First-principles data

[DFT-HSE06] orthorhombic Ag2SO4 (Fddd): computed least direct gap = 3.29 eV